First-principles data

Compound, Symmetry, System, Functional, Remark, Result
orthorhombic TaGa2O4, #74, lattice parameters set to VGa2O4 values, PBEsol, -, DOS near EF (about ±0.4 eV) 0.453 states/eV per atom
trigonal Co6N, #162, ferromagnetic configuration, LDA, doubtful: it includes the strain energy of another functional's geometry, formation energy per atom -0.02 eV per atom
Ta2RhAuCo2Cd2, P-4m2, "+3% biaxial strain in the (110) plane, other dimensions held", PBEsol, -, net magnetization 0.14 μB per atom
tetragonal V5Ru3, #123, ε_biax = +1.5% in the (001) plane, PBEsol, -, computed electronic band gap 0.00 eV
trigonal HfZr2Se6, #163, -, HSE06+D3, -, ΔE relative to the P-31m ordered structure (67% unlike pairs) 0.007 meV atom⁻¹
rhombohedral BaCaBiBr, #166, -, r2SCAN, -, cell volume per atom 39.8 Å^3/atom
orthorhombic NbNi2Al8, #71, ε_biax = +1.5% in the (100) plane, optB88-vdW, "doubtful: the average over energy may be far from the value at the Fermi level itself, and can even change the other way", DOS near EF (about ±0.4 eV) 0.317 states/eV per atom
TiSe2, R-3m, at 4 GPa, rev-vdW-DF2, -, DOS near EF (about ±0.2 eV) 0.362 states/eV per atom; average vF 4.418 10⁵ m/s
monoclinic HgGeSe, #11, -, PET-OMat-S (machine-learned potential), doubtful: it relaxed to a cell whose proportions differ from the given one's by over 8%, bulk modulus 14 GPa
trigonal Fe2Ni3Ge, #164, -, PBEsol, -, cell volume per atom 11.3 Å^3/atom
tetragonal Ta4Ag, #87, -, SevenNet-l3i5 (machine-learned potential), doubtful: it relaxed to a cell whose proportions differ from the given one's by over 8%, bulk modulus 155 GPa
cubic HfFe2Al, #221, -, TM, -, DOS near EF (about ±0.4 eV) 1.129 states/eV per atom; maximum local spin moment 0.068 Bohr magnetons
trigonal Ba2ScAl3O8, #143, -, HISS, -, computed electronic band gap 6.08 eV
K3AsP2, C2/c, -, SCAN, -, computed electronic band gap 0.69 eV
monoclinic Pd2BiSbAs2, #4, -, optPBE-vdW, -, DOS near EF (about ±0.4 eV) 0.418 states/eV per atom
trigonal Hf2ZrSn2Se10, #164, ε_biax = +2% in the (0001) plane, PET-MAD-S 1.6+D3(BJ) (machine-learned potential), -, cell volume per atom 26.4 Å^3/atom